Computed values

HSE06 ΔSCF on r²SCAN+rVV10 geometries run on hydroxylated monoclinic HfO2(-111), with 2.3 terminal OH and 2.3 bridging OH per nm², surface Hf atom (bonded to 6 O, and to Cl of the adsorbate; 1.9 Å below the adsorbate-free surface's top heavy atom; one of 2 alike) beside the adsorbed product of the step O-MoCl4* + H2O → O-MoCl3(OH)* + HCl (earlier: MoCl5 binds at O-H and loses Cl as HCl), coverage 0.76 per nm² (remark: its lab check passed, but had no case like this; the product may have lower forms; less sure for a transition metal in a compound) finished: Hf 4f7/2 CLS relative to the substrate component = 0.13 eV